| Formula | Theory | Remark | 200 °C forward rate constant, log10(k/s⁻¹) | 300 °C forward rate constant, log10(k/s⁻¹) | 400 °C forward rate constant, log10(k/s⁻¹) | log10(k$_{rev}$/s⁻¹) at 300 °C, per site at unit coverages |
|---|---|---|---|---|---|---|
| *CH$_3$CH → *CH$_2$CH + *H on the Hf/N-terminated HfN(100) facet | harmonic transition-state theory on rev-vdW-DF2 | this method missed its lab check on barriers | 7.4 | 8.3 | 8.9 | 5.4 |